First-principles data

ZB GaAs, gold at an interstitial site (Au$_{i}$), charge +1, atom: Ga with 4 As at 2.40 to 2.68 Å and 1 Au at 2.54 Å, 2.5 Å from the defect
functional: r²SCAN
net Bader charge on Ga in the ground state: 0.66 e
change in Ga Bader charge relative to the perfect crystal: -0.01 e